Calculated properties

Ag2SnAsSe2S2 (P1), periodic 2/2 multilayer | r2SCAN meta-GGA | volume per atom 22.6 Å³ per atom
Zr2V3W (R-3m) | HSE06 hybrid DFT | volume per atom 16.8 Å³ per atom